Calculated properties

rhombohedral Au (R-3m) by HISS+SOC -> density of states within about 0.2 eV of the Fermi level 0.247 states/eV per atom, mean Fermi velocity 15.20 10⁵ m/s
trigonal SrAs2O6 (P-31m) by BLYP -> static dielectric constant 11